formula	space group	case	theory	remark	principal ¹¹⁹Sn hyperfine value (smallest in size) [MHz]	principal ¹¹⁹Sn hyperfine value (middle in size) [MHz]	principal ¹¹⁹Sn hyperfine value (largest in size) [MHz]
rutile tin dioxide	P42/mnm, No. 136	Sb–N complex (SbSn–NO), charge +1, spin 1/2, about Cs symmetry, nucleus: Sn with 5 O at 2.02 to 2.07 Å and 1 N at 2.14 Å, 2.14 Å from the atom with the most spin	HSE06	the isotropic part lacks core polarization	229	230	255